{"formula": "Se2S", "sg": "No. 5", "xc": "HSE06", "calculated smallest valence-to-conduction band separation at the same k-point [eV]": 3.08, "calculated band gap including spin-orbit coupling [eV]": 2.82, "mass per unit volume [g/cm^3]": 3.12, "decomposition energy ΔEd (compound minus competing phases) [meV per atom]": 35}